According to DFT-r2SCAN, tetragonal MoZnAl2 [#139] (remark: metallic, and in good metals electrons carry most of the heat) has an electronic contribution to the thermal conductivity at 300 K (Wiedemann–Franz law) of 52 W/(m K), a Pugh's ratio B/G of 1.36, a longitudinal wave speed c_L of 7.07 km/s, a S-wave velocity V_S of 4.31 km/s, a mean sound speed of 4.76 km/s, a Debye temperature T_D of 580 K and an amorphous limit of the lattice thermal conductivity of 1.5 W/(m K).
According to DFT-r2SCAN, cubic Sc4RhGa12 [#229] (remark: metallic, and in good metals electrons carry most of the heat) has an electronic contribution to the thermal conductivity at 300 K (Wiedemann–Franz law) of 32 W/(m K), a Pugh's ratio B/G of 1.79, a longitudinal wave speed c_L of 5.10 km/s, a S-wave velocity V_S of 2.89 km/s, a mean sound speed of 3.21 km/s, a Debye temperature T_D of 373 K and an amorphous limit of the lattice thermal conductivity of 0.92 W/(m K).
According to DFT-r2SCAN, hexagonal Zr5Pb3Sn [#193] (remark: metallic, and in good metals electrons carry most of the heat) has an electronic contribution to the thermal conductivity at 300 K (Wiedemann–Franz law) of 15 W/(m K), a Pugh's ratio B/G of 1.66, a longitudinal wave speed c_L of 4.43 km/s, a S-wave velocity V_S of 2.56 km/s, a mean sound speed of 2.84 km/s, a Debye temperature T_D of 297 K and an amorphous limit of the lattice thermal conductivity of 0.66 W/(m K).
According to DFT-r2SCAN, WCo2B4 [Immm] (remark: metallic, and in good metals electrons carry most of the heat) has an electronic contribution to the thermal conductivity at 300 K (Wiedemann–Franz law) of 74 W/(m K), a Pugh's ratio B/G of 1.65, a longitudinal wave speed c_L of 7.73 km/s, a S-wave velocity V_S of 4.48 km/s, a mean sound speed of 4.97 km/s, a Debye temperature T_D of 736 K and an amorphous limit of the lattice thermal conductivity of 2.3 W/(m K).
According to DFT-r2SCAN, Cu6Sn5 [C2/c] (remark: metallic, and in good metals electrons carry most of the heat) has an electronic contribution to the thermal conductivity (WF law, PBEsol, 300 K) of 65 W/(m K), a Pugh's ratio B/G of 2.21, a longitudinal wave speed c_L of 4.25 km/s, a S-wave velocity V_S of 2.26 km/s, a mean sound speed of 2.52 km/s, a Debye temperature T_D of 288 K and an amorphous limit of the lattice thermal conductivity of 0.72 W/(m K).
At the DFT-r2SCAN level, tetragonal MgPt6Ga [#123] (remark: metallic, and in good metals electrons carry most of the heat) shows an electronic contribution to the thermal conductivity at 300 K (Wiedemann–Franz law) of 32 W/(m K), a Pugh's ratio B/G of 2.61, a longitudinal wave speed c_L of 4.39 km/s, a S-wave velocity V_S of 2.21 km/s, a mean sound speed of 2.48 km/s, a Debye temperature T_D of 299 K and an amorphous limit of the lattice thermal conductivity of 0.80 W/(m K).
At the DFT-r2SCAN level, tetragonal BaRhIrSi2 [#119] (remark: metallic, and in good metals electrons carry most of the heat) shows an electronic contribution to the thermal conductivity at 300 K (Wiedemann–Franz law) of 43 W/(m K), a Pugh's ratio B/G of 1.41, a longitudinal wave speed c_L of 4.45 km/s, a S-wave velocity V_S of 2.69 km/s, a mean sound speed of 2.97 km/s, a Debye temperature T_D of 323 K and an amorphous limit of the lattice thermal conductivity of 0.73 W/(m K).
At the DFT-r2SCAN level, orthorhombic La2Ni2Au [#65] (remark: metallic, and in good metals electrons carry most of the heat) shows an electronic contribution to the thermal conductivity at 300 K (Wiedemann–Franz law) of 21 W/(m K), a Pugh's ratio B/G of 3.82, a longitudinal wave speed c_L of 3.41 km/s, a S-wave velocity V_S of 1.50 km/s, a mean sound speed of 1.70 km/s, a Debye temperature T_D of 182 K and an amorphous limit of the lattice thermal conductivity of 0.46 W/(m K).
At the DFT-r2SCAN level, orthorhombic LaYPt2 [#38] (remark: metallic, and in good metals electrons carry most of the heat) shows an electronic contribution to the thermal conductivity at 300 K (Wiedemann–Franz law) of 38 W/(m K), a Pugh's ratio B/G of 3.28, a longitudinal wave speed c_L of 3.59 km/s, a S-wave velocity V_S of 1.67 km/s, a mean sound speed of 1.88 km/s, a Debye temperature T_D of 195 K and an amorphous limit of the lattice thermal conductivity of 0.47 W/(m K).
According to DFT-r2SCAN, Ni2Ga2Al [P-3m1] (remark: metallic, and in good metals electrons carry most of the heat) has an electronic contribution to the thermal conductivity at 300 K (Wiedemann–Franz law) of 120 W/(m K), a Pugh's ratio B/G of 1.74, a longitudinal wave speed c_L of 6.05 km/s, a S-wave velocity V_S of 3.45 km/s, a mean sound speed of 3.83 km/s, a Debye temperature T_D of 479 K and an amorphous limit of the lattice thermal conductivity of 1.3 W/(m K).
At the DFT-r2SCAN level, Sc3Zn3N [Fd-3m] (remark: metallic, and in good metals electrons carry most of the heat) shows an electronic contribution to the thermal conductivity at 300 K (Wiedemann–Franz law) of 7.5 W/(m K), a Pugh's ratio B/G of 1.33, a longitudinal wave speed c_L of 6.50 km/s, a S-wave velocity V_S of 3.99 km/s, a mean sound speed of 4.40 km/s, a Debye temperature T_D of 526 K and an amorphous limit of the lattice thermal conductivity of 1.3 W/(m K).
At the DFT-r2SCAN level, orthorhombic Y3MgRh3Zn2 [#38] (remark: metallic, and in good metals electrons carry most of the heat) shows an electronic contribution to the thermal conductivity at 300 K (Wiedemann–Franz law) of 21 W/(m K), a Pugh's ratio B/G of 2.83, a longitudinal wave speed c_L of 4.59 km/s, a S-wave velocity V_S of 2.25 km/s, a mean sound speed of 2.53 km/s, a Debye temperature T_D of 280 K and an amorphous limit of the lattice thermal conductivity of 0.70 W/(m K).